Computed values

Calculations on Ba₂ZnO₂Br₂ (C2/m) with r2SCAN yield an average Ba-site bond length (3 nearest neighbors) of 2.606 angstrom.